Computed values

Crystal; System; Theory; Remark; Result
polar orthorhombic (Pca21) Hf₀.₅Zr₀.₅O₂; (001) film with εxx = εyy = -1% in the film plane, one Hf₁₆Zr₁₆O₆₄ SQS supercell, homogeneous reversal, former spacer layers carrying the polarization afterwards and former polar layers acting as spacers; LDA; not checked against measurements; "transition-state energy for polarization switching, relative to the initial polar state 58.4 meV per formula unit; spontaneous polarization Ps (half the switched charge along c) 59.4 μC/cm2"
wurtzite GaN with La on 8.33% of the cation sites; (0001) film at +2% biaxial strain, one quasi-random Ga44La4N48 cell, uniform polarization reversal through the layered hexagonal structure; HSE06 on r2SCAN+rVV10 geometries; not checked against measurements; transition-state energy for polarization switching, relative to the initial polar state 433.7 meV per formula unit
polar Pca2₁ phase of HfO₂ with 6.25 cat.% Sc and F on 3.12% of anion sites; stress-free, single Hf₃₀Sc₂O₆₂F₂ special quasirandom structure, collective polarization reversal through the Pbcm intermediate with oxygen crossing the cation planes; HSE06 on r2SCAN+rVV10 geometries; not checked against measurements; transition-state energy for polarization switching, relative to the initial polar state 187.0 meV per formula unit
polar orthorhombic ZrO₂ containing Sn on 3.12% of cation sites and uncompensated V_O on 1.56% of O sites; stress-free, single Zr₃₁SnO₆₃ special quasirandom structure, collective polarization reversal through the Pbcm intermediate with oxygen crossing the cation planes; r2SCAN; not checked against measurements; "transition-state energy for polarization switching, relative to the initial polar state 134.0 meV per formula unit; relative energy of the reversed state (initial state = 0, dopants not redistributed) 0.0 meV per formula unit; spontaneous polarization Ps (half the switched charge along c) 67.7 μC/cm2"
w-AlN:Sc with Sc at 8.33% of cation sites; Al₄₄Sc₄N₄₈ SQS (one configuration), (0001) film strained biaxially by 0%, homogeneous +P to -P or reverse switching through the layered hexagonal structure; PBEsol; not checked against measurements; "transition-state energy for polarization switching, relative to the initial polar state 338.8 meV per formula unit; relative energy of the reversed state (initial state = 0, dopants not redistributed) 0.0 meV per formula unit"
w-AlN:B with B at 4.17% of cation sites; Al₄₆B₂N₄₈ SQS (one configuration), (0001) film strained biaxially by +3%, homogeneous +P to -P or reverse switching through the layered hexagonal structure; r2SCAN+rVV10; not checked against measurements; "transition-state energy for polarization switching, relative to the initial polar state 232.9 meV per formula unit; relative energy of the reversed state (initial state = 0, dopants not redistributed) 0.0 meV per formula unit"
polar orthorhombic (Pca21) Hf0.5Zr0.5O2 with V on 12.5% of the cation sites and N on 6.25% of the anion sites; stress-free, one quasi-random Hf14Zr14V4O60N4 cell, uniform polarization reversal through the tetragonal structure; PBEsol; "not checked against measurements; the tetragonal structure is distorted"; "transition-state energy for polarization switching, relative to the initial polar state 65.7 meV per formula unit; relative energy of the reversed state (initial state = 0, dopants not redistributed) 30.5 meV per formula unit; spontaneous polarization Ps (half the switched charge along c) 38.6 μC/cm2"
w-Al₀.₆₇Sc₀.₃₃N:La with La at 16.7% of cation sites; zero pressure, single Al₂₄Sc₁₆La₈N₄₈ SQS realization, lowest switching path found with all atoms free to move independently, 48 f.u.; r2SCAN; not checked against measurements; transition-state energy for polarization switching, relative to the initial polar state 33.0 meV per formula unit